Crystal, Space group, Case, Theory, Remark, Density of states within about 0.2 eV of the Fermi level [states/eV per atom]
WC-type niobium nitride(11-20) surface, -, 10.4 Å thick film, DFT (PBEsol), -, 0.460
niobium monocarbide (NbC), -, "thin (001)-oriented layer, ca. 9 Å thick, outermost niobium exchanged for hafnium", r2SCAN meta-GGA, -, 0.260
tetragonal cadmium (Cd), I4/mmm, "(001)-oriented surface, 10.1 Å thick film", WC, doubtful, 0.489
tetragonal PdIn2(010) surface, I4/mmm, 3.7 Å thick film, r2SCAN meta-GGA, -, 0.485